Computed values

| Formula | Case | Theory | Remark | Built-in voltage (top electron barrier minus bottom, at zero displacement field) [V] |
|---|---|---|---|---|
| a shorted capacitor of wurtzite Al0.67Sc0.33N (0001) between Mo(110) electrodes | 8 cation planes thick, ordered alloy with zigzag chains of the rarer cation, bcc Mo strained to fit the film, single domain, with Ti in place of the metal of the electrode's first plane at its top interface | LDA on r²SCAN+rVV10 geometries | not checked against measurements; an interface reacted; such voltages were far off in lab checks, mostly with the wrong sign | -0.49 |